MgGa2 (space group Fd-3m)
functional: DFT (r2SCAN)
density of states within about 0.4 eV of the Fermi level: 0.413 states/eV per atom

La2RhIn8 (space group P4/mmm)
functional: rVV10
remark: doubtful: the average over energy may be far from the value at the Fermi level itself, and can even change the other way
density of states within about 0.4 eV of the Fermi level: 0.470 states/eV per atom

La6Al7 (space group R-3m)
functional: hybrid DFT (HSE06)
density of states within about 0.4 eV of the Fermi level: 0.541 states/eV per atom

alpha-MoB2 (space group P6/mmm), Pd substituting for Mo, 12.5% Pd
functional: rMS-RPBEl
density of states within about 0.4 eV of the Fermi level: 0.411 states/eV per atom

YCu2Ga2 (space group I4/mmm)
functional: TM
density of states within about 0.4 eV of the Fermi level: 0.480 states/eV per atom

Au2Zn2In (space group I4/mmm), Ge substituting for In, 1 in 5
functional: DFT (PBEsol)
density of states within about 0.4 eV of the Fermi level: 0.293 states/eV per atom

Co3Ni3Cu4 (space group P3m1), Ir replacing Co (next to 9 Co and 3 Cu), 16.7% Ir doping
functional: AM05
density of states within about 0.4 eV of the Fermi level: 0.907 states/eV per atom
spin polarisation near the Fermi level: -40.65 %
net spin moment of the cell: 11.43 μB
largest spin moment on one atom: 1.739 μB

MoCo2Al (space group Fm-3m), neutral Co-on-Mo antisite, cell size N_atoms = 32
functional: HISS
density of states within about 0.4 eV of the Fermi level: 0.320 states/eV per atom
spin polarisation near the Fermi level: 13.34 %
net spin moment of the cell: 23.74 μB
largest spin moment on one atom: 2.114 μB

YAl6 (space group P4/nbm)
functional: r2SCAN+D3(BJ)
density of states within about 0.4 eV of the Fermi level: 0.265 states/eV per atom

Hf4S5Se2Te (space group Cm), O replacing S (site 2 of 5), 1 out of 20
functional: r2SCAN+D3(BJ)
remark: doubtful: the average over energy may be far from the value at the Fermi level itself, and can even change the other way
density of states within about 0.4 eV of the Fermi level: 0.127 states/eV per atom

Hf3ZrMn2 (space group P4/mmm), neutral Hf vacancy (4-fold site), 24-atom cell
functional: DFT (LDA)
density of states within about 0.4 eV of the Fermi level: 1.399 states/eV per atom
spin polarisation near the Fermi level: -19.04 %
net spin moment of the cell: 3.869 μB
largest spin moment on one atom: 0.805 μB

Hf2Cr3Si (space group P6_3/mmc), Ge replacing Si, 25% Ge doping
functional: r2SCAN+SOC
density of states within about 0.4 eV of the Fermi level: 0.872 states/eV per atom